First-principles data

## Si(OSiH$_{3}$)$_{2}$(CH$_{3}$)-OSiH$_{3}$ + H2O reaction (aqueous, NH$_{3}$-assisted, Si-O cleavage, low-k OSG cluster model), extra explicit waters: 3, etchant: 1 M, mechanism: associative
r²SCAN-D4/SMD//B3LYP-D4 results
remark: this method missed its lab check
Gibbs energy barrier at 25 °C (largest rise from the reactants or any minimum reached first): 66.9 kJ/mol
log10 of the Eyring rate per bond in s⁻¹ (25 °C, 1 mol/L of etchant): 1.1

## bare molybdenum(110), Mo(CO)6 adsorbed on a full inhibitor layer of hexafluoroacetylacetone (enol) (bound by Hhfac → C5HO2F6* + ½ H2; 2.6 per nm²), less one molecule per cell,, surface cell area 1.54 nm², p = 10 Pa
transition-state theory on r²SCAN+rVV10 results
remark: not checked against measurements; with estimated vibrations
log10 of the equilibrium fractional coverage by the intact molecule, ignoring reactions (250 °C): -4.7

## bare Au(111), ordered monolayer of the thiol C7H8S (R-SH → RS* + ½ H2, R = benzyl)
BEEF-vdW on rev-vdW-DF2 geometries results
remark: not checked against measurements; without the metal adatoms that real thiolates bind; without the herringbone reconstruction; a small difference, which magnifies errors
reaction energy per added molecule (on going from 3.43 to 3.92 per nm², negative if favourable): 0.0 eV
reaction energy per added molecule (on going from 3.92 to 4.58 per nm², negative if favourable): -1.1 eV

## alpha-Al2O3 (space group R-3c), interstitial Zn, charge +2
PBEsol results
distance from Zn to O (the 6 nearest O): 2.00 Å
stretching force constant between Zn and O (the 6 nearest O): 6.1 eV/Å²
distance from Zn to Al (the 2 nearest Al): 2.27 Å
stretching force constant between Zn and Al (the 2 nearest Al): 10.1 eV/Å²